compound & space group & system & theory & remark & result \\
\hline
HfTiVN3 & I4mm & +2.4% biaxial strain in the (001) plane & DFT (r2SCAN) & - & volume 10.5 Å³ per atom \\
Sn3PbO4 & - & two-dimensional crystal, -0.8% uniaxial strain in its plane, at right angles to a shortest lattice vector & rSCAN & doubtful & EA 2.78 eV \\